Calculated properties

InGa2AlO6 [R3, rhombohedral], R3 order with 100% unlike pairs
functional: r²SCAN
remark: doubtful: it includes the strain energy of another functional's geometry
energy relative to the R3 ordering with 54% unlike pairs: 4.763 meV/atom

ScInGa2O6 [R3, rhombohedral], R3 order with 50% unlike pairs
functional: RPBE
remark: doubtful: it includes the strain energy of another functional's geometry
energy relative to the R3 ordering with 54% unlike pairs: 0.664 meV/atom